First-principles data

We ran r2SCAN+rVV10//rev-vdW-DF2 on the Langmuir–Hinshelwood step SiN(CH3)2* + H* → HN(CH3)2* + Si* on Co/Si-terminated CoSi(100) (remark: not checked against measurements; the slab's lower magnetic state isn't used) and found that its ΔE of reaction with adsorbates at infinite separation is -0.38 eV.
We ran ωB97M-V//ωB97X-D3(BJ) on CuCl + CH4 → CuH(CH3)Cl (gas phase, oxidative addition) and found that its κ_Eck (highest-energy TS, triplet channel, 100 °C) is 4.2, its κ_Eck (highest-energy TS, triplet channel, 200 °C) is 2.2, its κ_Eck (highest-energy TS, triplet channel, 300 °C) is 1.7 and its κ_Eck (highest-energy TS, triplet channel, 400 °C) is 1.5.
We ran r²SCAN on Ir_Os at the (0001) I2 stacking fault in Os (osmium) [P63/mmc] (remark: this method missed its lab check) and found that its change in fault energy per 1% of sites, estimated for a dilute random solid solution is -9.3 mJ/m².
When a Si atom (in C3H9OSi; bonded to O and 2 C, and to O of the surface) of reacted SiMe3(OMe) (split into C3H9OSi (on Al and O) and CH3 (on Al)) on bare alpha-Al2O3 (0001) (areal coverage of 0.73 per square nanometer) is calculated with PBEsol ΔSCF on r2SCAN+rVV10 geometries (remark: its lab check passed, but had no case like this; other products may be lower), the Si 2p3/2 XPS peak position on a binding-energy scale zeroed at the adsorbate-free surface's vacuum level and calibrated with one measured line is 107.13 eV.
When the gas-phase dissociation BMe(OiPr) → BMe + OiPr is calculated with PBE0-D3(BJ)//ωB97X-D3(BJ) (remark: not checked against measurements), the bond dissociation energy (BDE) at 0 K is 4.89 eV.
When the reaction TiCpCl2* → TiCpCl* + Cl* on Si-terminated C54-TiSi2(111) is calculated with harmonic transition-state theory on optB88-vdW//rev-vdW-DF2 (remark: the same calculation in rev-vdW-DF2 missed its lab check on barriers), the log10 k_fwd (s⁻¹) at 200 °C is 9.5, the log10 k_fwd (s⁻¹) at 300 °C is 10.0, the log10 k_fwd (s⁻¹) at 400 °C is 10.3 and the log10 of the reverse reaction rate per site in s⁻¹ at unit coverages and 300 °C is 10.5.
When the band of the symmetric C-H stretch of CH3 bonded to N (2 modes per cell) at the reacting site after the step N-H* + Hf(NEtMe)4 → N-Hf(NEtMe)3* + HNEtMe on NH2-functionalized (101) face of α-cristobalite SiO2 (4.9 groups/nm²) (in-plane cell area of 1.6 nm²) is calculated with rev-vdW-DF2 (remark: such values missed their lab check in r2SCAN+rVV10; one of several forms of this termination; the product may have lower forms), the intensity-weighted centroid of the harmonic frequencies is 2846 1/cm.
We ran r²SCAN on wurtzite AlN co-doped with Zn (8.33% of cation sites) and Ti (8.33% of cation sites) ((0001) film, in-plane biaxial strain +1%, a single quasi-random Al40Zn4Ti4N48 configuration) (remark: the same calculation in r2SCAN+rVV10 missed its lab check) and found that its ion-clamped dielectric constant perpendicular to c is 4.71 and its ε∞ (E ∥ c) is 5.09.